Calculated properties

linzhiite (FeSi₂), substitutional Pt impurity at the Si site (PtSi), 12.5% Pt-doped / WC (remark: doubtful: the average over energy may be far from the value at the Fermi level itself, and can even change the other way) / density of states within about 0.4 eV of the Fermi level: 0.534 states/eV per atom
NiAs-type AlP (space group P6₃/mmc), substitutional O impurity at the P site (OP), on 1 of 24 sublattice sites / SCAN (remark: doubtful) / density of states within about 0.4 eV of the Fermi level: 0.111 states/eV per atom
Ti3MoSi4 (space group Cmc21) / HSE06 / density of states within about 0.4 eV of the Fermi level: 0.455 states/eV per atom
orthorhombic ordered Ba₀.₅Ca₀.₅Au₅ (space group Pmmm), neutral O interstitial (Oᵢ), 24-atom supercell / r2SCAN / density of states within about 0.4 eV of the Fermi level: 0.278 states/eV per atom